Computed values

[PBEsol] La5PSb4 (space group I4/mmm), (001) facet, thickness t = 15.9 Å: work function = 3.85 eV
[PBEsol+SOC] ZrMnS3 (space group P21/m), (100) facet, thickness t = 13.9 Å: work function = 5.03 eV
[HLE17] Ni3IrB2 (space group C2/m), (110) facet, thickness t = 10.1 Å: work function = 5.74 eV
[r²SCAN] Pt4YGe (space group Pmma), (001) facet, thickness t = 20.5 Å: work function = 3.83 eV
[r²SCAN] Sr2Pd2Bi3, (100) film, about 11 Å thick (on the ordered crystal's own axes), with P for the outermost Bi (remark: doubtful): work function = 2.89 eV
[HSE06] SrCuSn2 (space group Cmcm), (001) surface, 9.0 Å film: work function = 4.02 eV
[PBEsol] MoBaSbO6 (space group P312), (11-20) facet, thickness t = 5.4 Å: work function = 5.51 eV
[HSE06] Ag2Pd5 (space group C2/c), (110) facet, thickness t = 9.0 Å: work function = 4.66 eV
[r²SCAN] AgRhMg6 (space group I4/mmm), (100) facet, thickness t = 9.1 Å: work function = 3.95 eV
[HSE06] Zn2IrGe (space group P63/mmc), (0001) facet, thickness t = 12.3 Å: work function = 3.82 eV
[PBEsol] Cu4Ag5 (space group I4/mmm), (110) facet, thickness t = 8.0 Å: work function = 4.53 eV
[HSE06] Zr2HfN (space group Cmc21), (100) facet, thickness t = 8.0 Å: work function = 3.03 eV